Calculated properties

We ran r2SCAN on a Ti(i) center in 4H-CSi in P6_3mc (4H polytype, charge state +4) (remark: such values missed their lab check; the frozen core may make Si's shifts 10 to 20% too large) and found that its Si 2p core-electron binding energy shift ΔCEBE referenced to defect-free bulk (initial-state model, mean of 3 atoms at a distance of 2.3 Å from the defect centre) is 2.40 eV and its Si 2p core-electron binding energy shift ΔCEBE referenced to defect-free bulk (initial-state model, mean of 3 atoms at a distance of 2.5 Å from the defect centre) is 2.15 eV.